Calculated properties

Formula, Space group, System, Functional, Remark, Result
AuAsTe, Pca21, -, HSE06+D3, doubtful: a label or description may not fit the structure that was computed, unit-cell parameter a 6.021 Å; b 8.301 Å; c lattice constant 6.165 Å; mean interlayer spacing ⟨d⟩ 8.301 Å
Rh-Co-Ni-Al compound RhCo3Ni2Al6, Fmmm, "Pd on the Ni site, 1-in-4 replacement", HISS, doubtful, spin polarization near the Fermi level 11.33 %; total spin moment m_s of the cell 8.181 μ_B
Cu-In compound Cu17In2, R-3m, "Ni on the Cu site (14-fold site), 1-in-34 replacement", r2SCAN, -, unit-cell parameter a 8.281 Å; c lattice constant 12.38 Å; average distance from the dopant site to its 14 nearest neighbors 2.667 Å; per-atom volume change ΔV/V_0 -0.354 %
Pd-Ga compound PdGa5, I4/mcm, "Au on the Pd site, 1-in-4 replacement", LDA, doubtful, electronic DOS in a window of about ±0.4 eV centered on the Fermi energy 0.235 states/eV per atom
antiferroelectric sodium cyanide, -, "O on the N site, 1-in-16 replacement", PBEsol, -, calculated width of the largest electronic gap close to E_F 4.142 eV; calculated E_LUMO − E_HOMO 0.175 eV
Cs4RhO4 (cesium rhodium oxide), I4/m, "(100) slab, slab thickness = 12.9 Å", r2SCAN, not the ground state, surface energy σ 0.37 J m⁻²
SrPt2Ge (strontium platinum germanide), P6_3/mmc, "(10-10) slab, slab thickness = 7.5 Å", HSE06, doubtful, electronic DOS in a window of about ±0.2 eV centered on the Fermi energy 0.393 states/eV per atom
Li2Ta3N5 (lithium tantalum nitride), C2/m, "(001) slab, slab thickness = 9.6 Å", r2SCAN, -, WF 3.04 eV
La2RuIrP2O2, P-4m2, "neutral P vacancy, 32-atom cell, from the pure elements", PBEsol, -, E_f 3.67 eV
Mg2PtSn, P63/mmc, "(0001) surface, 4.2 Å film", mTASK, doubtful, WF 1.84 eV
K2AgAuTe2 (potassium silver gold telluride), P-6m2, -, PBEsol, -, ΔE_f -0.62 eV/atom
FeCuO3 (iron copper oxide), R-3, -, HSE06, not the ground state, calculated width of the largest electronic gap close to E_F 0.353 eV; calculated E_LUMO − E_HOMO 0.353 eV; largest local spin magnetic moment μ_spin 1.373 μ_B